m-HfO<sub>2</sub>, Lu at the Hf position neighboring Nb at the Hf position, charge -1, spin 1/2, about C1 symmetry, nucleus: Lu with 7 O at 2.15 to 2.34 Å, part of the defect, 3.29 Å from the atom with the most spin by PBEsol on HSE06 geometries → Voronoi spin population of the atom 0.001 electrons